Calculated properties

ZnCdSi2As4 (space group C2, #5); HSE06; excess enthalpy over a mechanical mixture of I-42d ZnSiAs2 and I-42d CdSiAs2: 9.991 meV atom⁻¹
Ti2PtSi2(100) (space group P4/mbm, #127), film thickness 6.2 Å; WC; electron work function: 3.75 eV
LaPdSb2, (100) film, about 9 Å thick, with Bi for the outermost Sb; rev-vdW-DF2; electronic DOS in a window of about ±0.2 eV centered on the Fermi energy: 0.618 states/eV per atom
AgCoCl3 (space group Cmc21), sheet, 2 layers; HSE06+D3 (remark: not the ground state); conduction band minimum below the vacuum level: 4.18 eV